Calculated properties

r²SCAN+D3(BJ) predicts that Cd3Hg2ZnSbSe5 (P1, #1) (dopant pair: middle) (remark: doubtful: it includes the strain energy of another functional's geometry) has an interaction energy of the pair (negative for attraction) of -0.451 eV.